wurtzite zinc(II) oxide (P6₃mc), under uniaxial strain of -1% in the [1-100] direction by HISS -> theoretical band gap Eg 3.5 eV [experiment: unstrained ZnO (adamantine, P63mc): band gap = 3.3 eV (300 K)]
SnHf2SiO8 (C2/m) by HSE06 -> theoretical smallest direct gap 3.745 eV, harmonic average of the effective mass of holes over crystal directions 1.865 m0